First-principles data

cubic Mg3AgSe4 (space group Pm-3m); r2SCAN; mean Bader basin volume (Ag): 17.5 Å³; mean Bader basin volume (Mg): 6.1 Å³; mean Bader basin volume (Se): 32.1 Å³
Nb2V4Co3C3 (space group C2/c); r2SCAN; mean Bader basin volume (Nb): 13.7 Å³; mean Bader basin volume (V): 8.8 Å³; mean Bader basin volume (Co): 14.6 Å³; mean Bader basin volume (C): 10.3 Å³
orthorhombic Au3PdY4 (space group Pmm2); r2SCAN; mean Bader basin volume (Y): 16.2 Å³; mean Bader basin volume (Pd): 29.0 Å³; mean Bader basin volume (Au): 31.4 Å³
tetragonal AlLa2Ca (space group P4/mmm); r2SCAN; mean Bader basin volume (Ca): 29.7 Å³; mean Bader basin volume (La): 38.8 Å³; mean Bader basin volume (Al): 33.1 Å³
monoclinic C10H6N2O4 (space group C2/c); r²SCAN+rVV10; mean Bader basin volume (C): 9.6 Å³; mean Bader basin volume (H): 5.9 Å³; mean Bader basin volume (O): 16.5 Å³; mean Bader basin volume (N): 9.2 Å³
cubic AlMg22La6 (space group Fm-3m); r2SCAN; mean Bader basin volume (La): 32.6 Å³; mean Bader basin volume (Mg): 23.0 Å³; mean Bader basin volume (Al): 52.3 Å³
orthorhombic Al6Cu5Y3 (space group Pmmn); r2SCAN; mean Bader basin volume (Y): 15.5 Å³; mean Bader basin volume (Cu): 22.4 Å³; mean Bader basin volume (Al): 13.5 Å³
RbFeNbS3 (space group P21/m); r2SCAN; mean Bader basin volume (Rb): 26.4 Å³; mean Bader basin volume (Fe): 11.7 Å³; mean Bader basin volume (Nb): 12.8 Å³; mean Bader basin volume (S): 26.5 Å³